DFT results

crystal & case & theory & kinetic energy of the HCl along the normal (at 26.8 fs) [eV] & kinetic energy of the HCl along the normal (at 55.3 fs) [eV] & kinetic energy of the HCl along the normal (at 86.8 fs) [eV] & kinetic energy of the HCl along the normal (at 124.3 fs) [eV] & kinetic energy of the HCl along the normal (at 169.3 fs) [eV] & kinetic energy of the HCl along the normal (at 221.8 fs) [eV] \\
\hline
α-cristobalite SiO2(101) with 4.9 single silanols per nm², then modified (added HCl: 3.7 per nm²) & recoil ejection of HCl from the surface, kick along the outward normal to the group HCl as a whole, which has no covalent bonds to the surface and whose Cl is outermost, 1.63 nm² cell at 0 K, one trajectory after a recoil of 0.7592 eV & r2SCAN molecular dynamics & 0.66 & 0.51 & 0.38 & 0.28 & 0.20 & 0.14 \\